{"compound": "(001)Si/SiO2 structure (model no. 3)", "system": "Si atom (bonded to 1 O at 1.66 Å and 3 Si at 2.29 to 2.61 Å; 1.4 Å from the defect's centre; 0.9 Å into the Si from the interface) at an O vacancy (charge 0; 0.4 Å into the Si from the interface) in a stack", "method": "r2SCAN ΔSCF on HSE06 geometries", "remark": "atoms' shifts narrowly missed their lab check; one small model of the interface; the frozen core made Si's shifts 12% too large in test molecules", "core-level Si 2p binding-energy shift (relative to the same atom without the defect) [eV]": -0.60}